First-principles data

## wurtzite AlN with Zn on 16.7% of the cation sites and Ti on 16.7% of the cation sites, (0001) film at +2% biaxial strain, one quasi-random Al32Zn8Ti8N48 cell, lowest unconstrained path found for polarization reversal in 48 formula units
HSE06 on r²SCAN+rVV10 geometries results
calculated band gap (at the transition state): 2.0 eV

## wurtzite ZnO with Mn on 4.17% of the cation sites, stress-free, one quasi-random Zn46Mn2O48 cell
DFT-LDA results
remark: the same calculation in HSE06 missed its lab check
calculated band gap (counting any defect levels): 0.0 eV

## planar-constrained hexagonal h-GaN with 4.17% of the cations replaced by Mg and 4.17% by Ge, stress-free, Ga44Mg2Ge2N48 SQS supercell, one configuration
DFT (PBEsol) results
remark: the same calculation in HSE06 missed its lab check
calculated band gap (counting any defect levels): 1.3 eV

## polar Pca2₁ HfO2 containing Tm on 6.25% of cation sites together with compensating O-site vacancies on 1.56% of O sites, stress-free, Hf30Tm2O63 SQS supercell, one configuration
HSE06 hybrid DFT results
remark: not checked against measurements; 4f levels left out
calculated band gap (counting any defect levels): 5.0 eV

## rock salt Zn0.67Mg0.33O with Se on 8.33% of the anion sites, stress-free, Zn32Mg16O44Se4 SQS supercell, one configuration
HSE06 on r²SCAN+rVV10 geometries results
remark: this method missed its lab check
calculated band gap (counting any defect levels): 2.5 eV

## antipolar orthorhombic ZrO2 (space group Pbca) in which aluminum substitutes for 6.25% of the cations and chlorine for 3.12% of the anions, stress-free, Zr30Al2O62Cl2 SQS supercell, one configuration
r2SCAN meta-GGA results
remark: not checked against measurements
calculated band gap (counting any defect levels): 4.1 eV

## wurtzite GaN with Be on 16.7% of the cation sites and Zr on 16.7% of the cation sites, stress-free, one quasi-random Ga32Be8Zr8N48 cell
DFT-LDA results
remark: the same calculation in HSE06 missed its lab check
calculated band gap (counting any defect levels): 2.1 eV

## rock-salt MgO with 1 Cd for Mg in 16 formula units, stress-free, space group Im-3m
DD-PBE0 on r²SCAN+rVV10 geometries results
remark: not checked against measurements
calculated band gap: 7.0 eV